Calculated properties

When an interstitial O2 molecule in amorphous In-Ga-Zn oxide (In:Ga:Zn = 3:1:1) (at a site beside a void where it rests at charge 0 as a triplet O2 molecule, with O bonded to no metal, and O bonded to no metal) is calculated with r2SCAN (remark: a learned potential made the glass; not checked against measurements, and a related check on crystals missed; one site in one model), the E_CBM - E(0/−2) is 0.06 eV, the E_CBM - E(0/−1) is 0.28 eV and the E_CBM - E(−1/−2) is -0.17 eV. When La interstitial in hydrogenated amorphous silicon nitride (a-SiN:H, 20 at.% H) (charge state q = +3, lowest-energy site per supercell, averaged over supercells) is calculated with r2SCAN (remark: the glass is a bond-switching model; the guest binds to a flaw of the glass in some cells), the Bader partial charge of lanthanum is 2.12 e and the total magnetic moment is 0 μB. We ran HSE06 ΔSCF on a Si atom (bonded to 1 N at 1.71 Å, 1 H at 1.81 Å and 2 Si at 2.32 to 2.37 Å; 2.0 Å from the defect's centre; 1.3 Å into the Si from the interface) at a regular Si-Si bond with added F (charge +1; 1.2 Å into the Si from the interface) in a stack of nitrided SiO2 film on the Si(001) substrate (remark: atoms' shifts narrowly missed their lab check; one small model of the interface; the frozen core made Si's shifts 12% too large in test molecules) and found that its defect-induced shift in the Si 2p binding energy of the same atom is 1.32 eV. We ran HISS on ordinary oxygen site in the vicinity of the interface of amorphous Al2O3 on amorphous InGa3Zn2O8 (1.2 Å into the amorphous Al2O3 from interface 1, total charge +1, reaction: O-H → H on another O, sought towards the channel's middle) (remark: one path at one site in one model; the reactants have a lower arrangement; the products have a lower arrangement; not checked against measurements) and found that its ΔE_rxn is -0.56 eV. We ran r2SCAN on an O atom (bonded to 3 In and 1 Zn; 2.84 Å from the defect) at interstitial H (charge -1; as a hydroxyl; nearest metals In at 2.6 Å, Ga at 2.7 Å, In at 2.7 Å, In at 3.1 Å and Zn at 3.2 Å) in amorphous phase of In-Ga-Zn-O with 10:1:1 cation stoichiometry (remark: not checked against measurements; a learned potential made the glass; metals trap two of the electrons, and in HSE06 such forms are almost never as stable as charge +1; includes a lasting rearrangement of the glass; without the cell's charged background, about 0.2 eV higher per unit of positive charge; with the core hole its sign may differ) and found that its O 1s binding energy shift without final-state effects, relative to the O average in the defect-free film is 0.29 eV and its initial-state O 1s core-level shift (CLS) from the same atom's binding energy in the pristine structure is 0.01 eV. When Ta–O bond cleavage in TaO(OH)2-OTaO(OH)2 (a cluster model of Ta2O5) by aqueous NH2OH attacking through its O atom (+3 explicit H₂O, c(etchant) = 1 mol/L, metal first coordinates the entering group, alternative to the most favorable path found) is calculated with PBE0-D3(BJ)/SMD//B3LYP-D4 (remark: this method missed its lab check; the metal has fewer neighbors than in many solids, so may react far more easily than its film; the metal may hold too few waters; ωB97M-V's barriers on metals are below measured ones; forms with a further bridge, which can be much lower, were left out), the overall free-energy barrier ΔG‡ (25 °C, largest climb from the reactants or any earlier minimum) is 51.0 kJ/mol. When the gas-phase dissociative electron attachment e⁻ + SiH3(nPr) → SiH3 + nPr⁻ is calculated with CCSD(T)//ωB97X-D3(BJ) (remark: not checked against measurements), the thermodynamic threshold (T = 0 K) is 3.62 eV. When a symmetric Σ29 (730) [001] tilt boundary in fcc copper is calculated with RPBE (remark: not checked against measurements), the ideal work of separation is 1.93 J/m². We ran transition-state theory on r²SCAN+rVV10 on the reaction Mo(PhEt)2 → Mo(PhEt)* + PhEt* (Mo(PhEt)2 = bis(ethylbenzene)molybdenum) at a full inhibitor layer of butylphosphonic acid (bound by BuPO3H2 → PC4H10O3* + ½ H2; 5.9 per nm²), less one molecule per cell, on Mo (110), bare (supercell area 1.54 nm², p_gas = 10 Pa) (remark: not checked against measurements; a structure isn't fully relaxed; a surface atom is drawn up, over an unknown barrier; from a constrained structure, not a true saddle; its electronic state is in doubt; the final products' energy is unknown; the inhibitors move aside, over an unknown barrier; the reference layer relaxed to a lower form; with estimated vibrations) and found that its log10 of the site-normalized net reaction rate in s⁻¹ at 150 °C, with competing channels neglected is -97.4, its log10 of the site-normalized net reaction rate in s⁻¹ at 250 °C, with competing channels neglected is -79.0 and its log10 of the site-normalized net reaction rate in s⁻¹ at 350 °C, with competing channels neglected is -66.5. We ran PBEsol (partly with r²SCAN force constants) + T-matrix and Boltzmann transport on magnesium incorporated on the zinc sublattice (Mg(Zn)) in indium gallium zinc oxide (ZnInGaO4) (R3m) (ordered supercell, charge state 0, isotropic average) (remark: the same calculation in r2SCAN missed its lab check; the real, disordered material conducts heat much less well) and found that its lattice thermal conductivity at 300 K for a defect concentration of 1 × 10¹⁷ cm⁻³ is 23.2 W m⁻¹ K⁻¹, its κ_ph (T = 300 K, n_def = 1 × 10¹⁸ cm⁻³) is 23.2 W m⁻¹ K⁻¹, its lattice thermal conductivity at 300 K for a defect concentration of 1 × 10¹⁹ cm⁻³ is 23.1 W m⁻¹ K⁻¹, its lattice thermal conductivity at 300 K for a defect concentration of 1 × 10²⁰ cm⁻³ is 22.0 W m⁻¹ K⁻¹ and its phonon thermal conductivity at 300 K and a defect density of 1 × 10²¹ cm⁻³ is 17.5 W m⁻¹ K⁻¹. We ran HSE06 + one-dimensional multiphonon theory on a native nitrogen interstitial (N(i)) in beta-silicon nitride (P6_3/m) (net magnetization 1 μB (q = -2), 0 μB (q = -3), metastable geometry for q = -3) (remark: one charge is never the lowest (negative U); the repulsion is overstated; depends on where the coupling is taken; such values missed their lab check badly, and real capture can be far faster) and found that its direct nonradiative multiphonon electron capture cross section at T = 300 K, initial charge state -2 is 6.7e-21 cm², its direct nonradiative multiphonon electron capture cross section at T = 150 K, initial charge state -2 is 2e-22 cm², its direct nonradiative multiphonon electron capture cross section at T = 450 K, initial charge state -2 is 3.4e-20 cm², its electron capture coefficient C_n at 300 K by direct multiphonon capture, initial charge state -2 is 9.2e-14 cm³/s and its E_a of the electron capture cross section around 300 K, defect initially in charge state -2 is 0.11 eV. When zirconium incorporated on the boron sublattice (Zr(B)) in Al7 B1 N8 (Cm) (ordered alloy) is calculated with DD-RSH-CAM, the nearest-neighbour distance d_NN of Zr (neighbour: N), charge -2 is 2.08 Å and the Δr(Zr) from the lattice site, q = -2 is 0.31 Å. When the SnSe2 monolayer supported on a polar α-In2Se3-like Ga2Se3 monolayer (1x1 on 1x1, misfit strain in the polar layer, its P away from SnSe2, 6-coordinate side at the interface) is calculated with rev-vdW-DF2 (remark: not checked against measurements), the valence-band offset ΔE_v (SnSe2 minus polar layer) is 0.163 eV, the valence band edge E_v of SnSe2 referenced to the vacuum level beneath the polar layer is -5.052 eV, the E_CBM(SnSe2) − E_CBM(polar layer) is -0.023 eV and the conduction band minimum of SnSe2 relative to the vacuum level below the polar layer is -4.338 eV. We ran RPBE ΔSCF on r²SCAN+rVV10 geometries on a surface Co atom (bonded to 9 Co, and to Si of the adsorbate; 0.1 Å below the adsorbate-free surface's top heavy atom) beside reacted SiCl4 (split into Cl2Si (on Co) and 2 × Cl (on Co)) on bare (0001)-oriented cobalt surface (adsorption density 1.19 nm⁻²) (remark: its lab check passed, but had no case like this; its calibration, in a metal, may not carry over; other products may be lower; about the mean of a spin-split line) and found that its Co 2p3/2 binding energy (referenced to the Fermi level, calibrated to one measured line) is 778.32 eV. When wurtzite GaN with Mg on 4.17% of the cation sites and Hf on 4.17% of the cation sites (stress-free, one quasi-random Ga44Mg2Hf2N48 cell, single domain) is calculated with r²SCAN+rVV10 (remark: this method missed its lab check), the d33 piezoelectric coefficient is 3.6 pm/V, the d31 piezoelectric coefficient is -1.7 pm/V, the d15 piezoelectric coefficient is -3.4 pm/V and the d33,f (clamped film, along c) is 2.57 pm/V. When Y⁺ production from gas-phase YCl⁺ by loss of atomic chlorine is calculated with ωB97M-V//ωB97X-D3(BJ) (remark: not checked against measurements; a ground state's spin is unsure; spin-contaminated), the dissociation energy (T = 0 K) is 4.79 eV. We ran ωB97M-V//ωB97X-D3(BJ) on the gas-phase ligand exchange Cu(Me-amd) + SiH3N(CH3)2 → Cu(N(CH3)2) + SiH3N(C(CH3)(NCH3))(CH3) (Me-amd: N,N'-dimethylacetamidinate) (remark: not checked against measurements) and found that its ΔH of reaction at 298 K is 73.2 kJ/mol, its reaction free energy ΔG at 100 °C and 1 bar is 76.1 kJ/mol, its reaction free energy ΔG at 200 °C and 1 bar is 77.0 kJ/mol, its reaction free energy ΔG at 300 °C and 1 bar is 77.9 kJ/mol and its reaction free energy ΔG at 400 °C and 1 bar is 78.8 kJ/mol. We ran RPBE//rev-vdW-DF2 on Al(CH3)I2 on the Al-terminated (001) surface of θ-phase CuAl2 (remark: the same calculation in rev-vdW-DF2 missed its lab check) and found that its binding energy to the surface (negative if bound) is -1.12 eV and its E_form using solid Al and CH4, HI and H2 gases as references is -2.35 eV. We ran r²SCAN+rVV10 + spin-orbit coupling on an intralayer S interstitial in free-standing monolayer GaS (remark: one charge is never the lowest in HSE06 (negative U); such values missed their lab check) and found that its E(+2/+1) - E_VBM is -0.56 eV, its E_CBM - E(+2/+1) is 3.36 eV, its vacuum-referenced (+2/+1) charge transition level is -7.05 eV, its E(+1/0) - E_VBM is -0.26 eV, its E_CBM - E(+1/0) is 3.06 eV and its vacuum-referenced (+1/0) charge transition level is -6.75 eV. We ran r2SCAN on an interstitial vanadium atom in wurtzite aluminum nitride (P6_3mc) (minimum-energy geometry along the jump path) (remark: depends on the cell's size; a rival form or path lies close; the supercell may bias an open shell's anisotropy; not checked against measurements) and found that its minimum principal component of the elastic dipole tensor, charge state +2, Fermi level at the valence band maximum (positive for expansion) is 10.7 eV, its median eigenvalue of P_ij for q = +2 and E_F = E_v (positive = lattice expansion) is 10.7 eV and its largest eigenvalue of the defect force-dipole tensor at charge +2, with the Fermi level at the valence band edge (positive when the defect expands the lattice) is 20.2 eV. When gaseous MoHF4 (name: tetrafluorohydridomolybdenum) is calculated with ωB97X-D3(BJ), the vibrational zero-point energy is 0.454 eV, the lowest harmonic wavenumber ν̃_min is 132 1/cm and the highest harmonic vibrational frequency is 2119 1/cm. We ran PBEsol on the Σ25 (710)[001] symmetric tilt grain boundary in bcc Ta (remark: not checked against measurements) and found that its ideal work of separation is 4.54 J/m². When the reaction HF(g) → HF(surface, split or whole) on F-containing a-Al2O3 with 1.8 HF/nm² adsorbed (rearranged structure) (surface area of 1.11 nm² per cell) is calculated with r²SCAN+rVV10 (remark: not checked against measurements; a rebuilt layer, which a real surface needn't reach; one patch of a glass that a learned potential made), the average reaction energy from zero to this coverage is -1.62 eV and the coverage-averaged reaction energy, 0.9 nm⁻² → this coverage is -1.52 eV. When germanium incorporated at one Al lattice site 2.9 Å beneath the NiAl(100) surface (Al-terminated) is calculated with BEEF-vdW on rescaled rev-vdW-DF2 geometries (remark: the same calculation in rev-vdW-DF2 missed its lab check on pure metals), the ΔE_seg (this site minus the equivalent site at 5.7 Å depth) is 0.05 eV.